Simulation summary

OFR2 run on FeZn6 (Fm-3m) finished: electronic density of states near the Fermi level (within about 0.4 eV) = 0.294 states/eV per atom, spin polarization near EF = 22.16 %, largest local magnetic moment (spin contribution) = 1.533 μ_B
TASK run on Ga6PAs5 (P31m), neutral As vacancy (site 1 of 2), 36-atom cell finished: calculated widest band gap in the vicinity of the Fermi level = 0.592 eV, calculated electronic gap between occupied and empty levels = 0.000 eV
r2SCAN run on Y3N2 (R-3m) finished: ΔHf = -1.53 eV per atom
r2SCAN run on Ni2Y2O5 (P4_2/m) finished: me* = 2.31 m₀
r2SCAN run on Hg3SSeTe (Imm2), As substituting for S, 1 in 5 (remark: doubtful) finished: total spin moment per cell = 0.500 μ_B, largest local magnetic moment (spin contribution) = 0.099 μ_B
PBEsol run on ordered Ga0.4Al0.6P0.8As0.2 (Imm2), (010) facet, 5.8 Å thick layer finished: ionization potential = 5.48 eV
LDA run on Ta3Al2C (P4132), N substituting for C, 1 in 4 (remark: doubtful) finished: substitution energy E_sub = -2.21 eV
rev-vdW-DF2 run on PtTi2Si2 (P4/mbm) finished: electronic density of states near the Fermi level (within about 0.4 eV) = 0.621 states/eV per atom
PET-OMAD-S (machine-learned potential) run on AuCuPd7 (Cm) finished: K0 = 189 GPa
r2SCAN run on ordered Ti5Ge1.5Si1.5 (P-62m), substitutional Ga impurity at the Si site, 1 out of 6 finished: electronic density of states near the Fermi level (within about 0.4 eV) = 0.648 states/eV per atom
r2SCAN run on Al3Ga3P4As2 (Pm), neutral Al interstitial, 24-atom supercell, referenced to the pure elements (remark: doubtful) finished: ΔEf = 3.42 eV
r2SCAN run on Zr4N (Pm-3m), substitutional O impurity at the N site, 1 out of 8 finished: substitution energy E_sub = -2.16 eV